According to r²SCAN, chalcopyrite CdGeP2 in I-42d has a hole effective mass in the heaviest direction of 0.47 mₑ, a separation ΔE between the top valence band and the next lower band at the hole band edge of 0.23 eV, a smallest vertical gap to the next band up among states near the conduction band edge of 0.34 eV, a minimum VB1–VB2 splitting over states near the VBM of 0.16 eV, an abs(E$_{c}$↑ − E$_{c}$↓) of 0.00 eV and a magnitude of the exchange splitting of the valence band edge of 0.00 eV.

According to r²SCAN+rVV10, thallium hafnium chloride in Fm$\bar{3}$m has a hole effective mass in the heaviest direction of 1.52 mₑ, a separation ΔE between the top valence band and the next lower band at the hole band edge of 0.02 eV, a smallest vertical gap to the next band up among states near the conduction band edge of 0.00 eV, a minimum VB1–VB2 splitting over states near the VBM of 0.00 eV, a mean effective mass m* of the heavier charge carrier of 2.13 mₑ and a heavier-to-lighter carrier mean effective mass ratio of 1.40.